PBE0-D3(BJ) gives gaseous Ag(dmae) (dmae: 2-dimethylaminoethoxo) a Ag-O distance (centre to ligand) of 2.099 Å, a Ag-N distance (centre to ligand) of 2.436 Å, an intrinsic atomic orbital charge on the central Ag of 0.63 e and a Bader charge on the central Ag of 0.56 e.